Computed values

When AlB2-type tantalum diboride in #191 is calculated with DFT (PBE), the mean density of states in a window of roughly ±0.4 eV centred on EF is 0.333 states/eV per atom.

We ran DFT (PBEsol) on ZrNb3C4 in #221 and found that its mean density of states in a window of roughly ±0.4 eV centred on EF is 0.334 states/eV per atom and its maximum zone-centre phonon frequency ω_max of the modelled cell is 657.4 cm^-1.

When Co2IrAl3 in #164 is calculated with DFT (PBEsol) (remark: doubtful), the mean density of states in a window of roughly ±0.4 eV centred on EF is 0.384 states/eV per atom.

We ran vdW-DF2 on NbMo in #123 (3/3 superlattice) and found that its mean density of states in a window of roughly ±0.4 eV centred on EF is 0.753 states/eV per atom.